Computed values

[r2SCAN+rVV10] GeSe (amorphous), reaction Ge-Ge + HF → Ge-F + H-Ge of one molecule with one Ge-Ge bond, encounter complex, one 2.53 Å Ge–Ge bond taken as typical, attacked Ge bonded to 2 Se and 2 Ge, leaving Ge to 2 Se and 2 Ge angled at 95°, 108°, 139° from the bond (remark: a learned potential made the glass): d(Ge_attacked–Ge_leaving) = 2.52 Å, d(Ge–F) between the attacked atom and the F from the molecule = 2.65 Å, d(F_molecule–H_transferred) = 0.97 Å, distance between the leaving Ge and the transferred H = 3.69 Å